1. gaseous MoF4(OH)⁺, singlet, cation of: tetrafluoro(hydroxo)molybdenum: ωB97X-D3(BJ) (remark: a structure keeps a stray imaginary mode) Hirshfeld partial charge on molybdenum 1.33 e, Hirshfeld charge on each F atom -0.12 e, Hirshfeld charge on the OH ligand 0.13 e